DFT results

YZnRhGe2 [I-4m2], (100) surface, 8.0 Å film by AM05 => WF 3.4 eV
(001) GaPdSc surface [Pnma], film thickness 7.5 Å by r2SCAN+SOC => WF 4.4 eV